First-principles data

We ran r²SCAN on Cl₄La₃O₄Sb [Pmm2] and found that its average phonon frequency of the La atoms is 132 cm⁻¹, its average phonon frequency of the Sb atoms is 147 cm⁻¹, its average phonon frequency of the O atoms is 376 cm⁻¹ and its average phonon frequency of the Cl atoms is 160 cm⁻¹. We ran r²SCAN on barium iridium boride (BaIr₂B₂) [I4/mmm] and found that its average phonon frequency of the Ba atoms is 88 cm⁻¹, its average phonon frequency of the Ir atoms is 147 cm⁻¹ and its average phonon frequency of the B atoms is 517 cm⁻¹. We ran r²SCAN on Y2CS [R-3m] and found that its centroid of the phonon DOS is 246 cm⁻¹, its Debye temperature from the mean lattice vibrational frequency is 471 K, its maximum phonon gap is 0 cm⁻¹, its zero-point vibrational energy (ZPVE) is 45.7 meV atom⁻¹ and its mass-specific isochoric heat capacity at 298 K is 0.394 J/(g K). When Ge₂MgO₆Sr [C2/c] is calculated with r²SCAN, the average phonon frequency of the Sr atoms is 144 cm⁻¹, the average phonon frequency of the Mg atoms is 314 cm⁻¹, the average phonon frequency of the Ge atoms is 298 cm⁻¹ and the average phonon frequency of the O atoms is 464 cm⁻¹. When Ba₃N₄O₉Si₆ [P3] is calculated with r²SCAN, the average phonon frequency of the Ba atoms is 98 cm⁻¹, the average phonon frequency of the Si atoms is 566 cm⁻¹, the average phonon frequency of the O atoms is 473 cm⁻¹ and the average phonon frequency of the N atoms is 676 cm⁻¹. When calcium aluminum antimonide (Ca₃AlSb₃) [Pnma] is calculated with r²SCAN+rVV10, the average phonon frequency of the Ca atoms is 157 cm⁻¹, the average phonon frequency of the Al atoms is 248 cm⁻¹ and the average phonon frequency of the Sb atoms is 104 cm⁻¹. When P₂RbS₇V [C2] is calculated with r²SCAN+rVV10, the average phonon frequency of the Rb atoms is 58 cm⁻¹, the average phonon frequency of the V atoms is 207 cm⁻¹, the average phonon frequency of the P atoms is 399 cm⁻¹ and the average phonon frequency of the S atoms is 246 cm⁻¹. When barium nickel neptunium sulfide (BaNiNpS₃) [Cmcm] is calculated with r²SCAN, the centroid of the phonon DOS is 172 cm⁻¹, the Debye temperature from the mean lattice vibrational frequency is 331 K, the maximum phonon gap is 67 cm⁻¹, the zero-point vibrational energy (ZPVE) is 32.1 meV atom⁻¹ and the mass-specific isochoric heat capacity at 298 K is 0.264 J/(g K). When Mg3Nb2O8 [Cmce] is calculated with r²SCAN, the average phonon frequency of the Mg atoms is 317 cm⁻¹, the average phonon frequency of the Nb atoms is 275 cm⁻¹ and the average phonon frequency of the O atoms is 451 cm⁻¹. We ran r²SCAN on strontium gold silicide (SrAuSi₃) [I4mm] and found that its average phonon frequency of the Sr atoms is 113 cm⁻¹, its average phonon frequency of the Au atoms is 93 cm⁻¹ and its average phonon frequency of the Si atoms is 250 cm⁻¹. When LiPrSn intermetallic [P6₃mc] is calculated with r²SCAN, the average phonon frequency of the Li atoms is 316 cm⁻¹, the average phonon frequency of the Pr atoms is 91 cm⁻¹ and the average phonon frequency of the Sn atoms is 100 cm⁻¹. We ran r²SCAN on copper magnesium zinc selenide (CuMgZn₂Se₄) [I-42m] and found that its average phonon frequency of the Cu atoms is 137 cm⁻¹, its average phonon frequency of the Mg atoms is 242 cm⁻¹, its average phonon frequency of the Zn atoms is 140 cm⁻¹ and its average phonon frequency of the Se atoms is 147 cm⁻¹. We ran r²SCAN on CuCrHfS4 [Imma] and found that its centroid of the phonon DOS is 220 cm⁻¹, its Debye temperature from the mean lattice vibrational frequency is 423 K, its maximum phonon gap is 0 cm⁻¹, its zero-point vibrational energy (ZPVE) is 41.0 meV atom⁻¹ and its mass-specific isochoric heat capacity at 298 K is 0.371 J/(g K). When VMn [Pm-3m] is calculated with r²SCAN, the average phonon frequency of the V atoms is 237 cm⁻¹ and the average phonon frequency of the Mn atoms is 205 cm⁻¹. When Ba3Hf2O7 [I4/mmm] is calculated with r²SCAN, the average phonon frequency of the Ba atoms is 103 cm⁻¹, the average phonon frequency of the Hf atoms is 166 cm⁻¹ and the average phonon frequency of the O atoms is 362 cm⁻¹. We ran r²SCAN on Ta3Cr3N [Fd-3m] and found that its average phonon frequency of the Ta atoms is 144 cm⁻¹, its average phonon frequency of the Cr atoms is 242 cm⁻¹ and its average phonon frequency of the N atoms is 561 cm⁻¹. We ran r²SCAN on yttrium boride (YB₁₂) [Fm-3m] and found that its average phonon frequency of the Y atoms is 180 cm⁻¹ and its average phonon frequency of the B atoms is 663 cm⁻¹. When La₇Rh₃ intermetallic [P6₃mc] is calculated with r²SCAN, the average phonon frequency of the La atoms is 77 cm⁻¹ and the average phonon frequency of the Rh atoms is 72 cm⁻¹. When BrIK₆O₂ [P4/mmm] is calculated with r²SCAN+rVV10, the average phonon frequency of the K atoms is 110 cm⁻¹, the average phonon frequency of the O atoms is 265 cm⁻¹, the average phonon frequency of the I atoms is 58 cm⁻¹ and the average phonon frequency of the Br atoms is 57 cm⁻¹. When KCu2VS4 [Ama2] is calculated with r²SCAN, the average phonon frequency of the K atoms is 72 cm⁻¹, the average phonon frequency of the Cu atoms is 144 cm⁻¹, the average phonon frequency of the V atoms is 320 cm⁻¹ and the average phonon frequency of the S atoms is 258 cm⁻¹. We ran r²SCAN on SrAgTeF [P4/nmm] and found that its average phonon frequency of the Ag atoms is 68 cm⁻¹, its average phonon frequency of the Sr atoms is 116 cm⁻¹, its average phonon frequency of the Te atoms is 99 cm⁻¹ and its average phonon frequency of the F atoms is 228 cm⁻¹. We ran r²SCAN+U on yttrium vanadium oxide (Y₃VO₆) [R-3] and found that its average phonon frequency of the Y atoms is 199 cm⁻¹, its average phonon frequency of the V atoms is 287 cm⁻¹ and its average phonon frequency of the O atoms is 401 cm⁻¹. When LiH2PO3 [Pna21] is calculated with r²SCAN, the average phonon frequency of the Li atoms is 412 cm⁻¹, the average phonon frequency of the H atoms is 1514 cm⁻¹, the average phonon frequency of the P atoms is 571 cm⁻¹ and the average phonon frequency of the O atoms is 484 cm⁻¹. When strontium zirconium oxide (Sr₆ZrO₈) [Fm-3m] is calculated with r²SCAN, the average phonon frequency of the Sr atoms is 144 cm⁻¹, the average phonon frequency of the Zr atoms is 225 cm⁻¹ and the average phonon frequency of the O atoms is 346 cm⁻¹.